Simulation summary

Formula; Symmetry; System; expt.; Method; Remark; Energy of formation [eV per atom]
GeBi2SeTe3; R3m; -; -; rev-vdW-DF2; -; -0.2
Hf2CB; R-3m; -; -; PBE; -; -0.7
YLuSi2O7; C2; -; -; PBEsol; -; -3.3
CdFeCr4S8; F-43m; -; -; MACE-MPA-0 (machine-learned potential); not the ground state; -0.6
BaCO3; P63/mmc; -; BaCO3 (Pnma): formation enthalpy = -1216 kJ/mol (298 K); PBE+D3; doubtful: it includes the strain energy of another functional's geometry; -2.2
AuAgO8Br2; R3m; -; -; r2SCAN+D3(BJ); doubtful: it includes the strain energy of another functional's geometry; 0.5
FeB4; Pnnm; -; -; WC; -; -0.2
Ga4TeSe2S; P3m1; P3m1-ordered, unlike-pair fraction 12%; -; PET-OMAD-S+D3(BJ) (machine-learned potential); -; -0.5
Ta2NbCo8Al; P3m1; -; -; PBE; -; -0.2
La2YAlO6; P3m1; -; -; PBE; -; -3.0
ZrMo7Si8; Pmmm; -; -; MACE-MPA-0 (machine-learned potential); doubtful: it relaxed to a cell whose proportions differ from the given one's by over 8%; -0.1
CuZn; P4/mmm; -; CuZn (β′, Pm-3m): formation enthalpy = -23.45 kJ/mol (298 K); PBEsol; -; -0.1
ordered Sn0.25Si0.25Ge0.5; P3m1; -; -; PBEsol; doubtful: it includes the strain energy of another functional's geometry; 0.1
Rb2CdHfS4; P-6m2; -; -; PBE; -; -0.9
CaOsO2Te; P4/mmm; -; -; PBE; -; -0.8
Li5V8O16; P-1; -; -; PBE+U; -; -2.5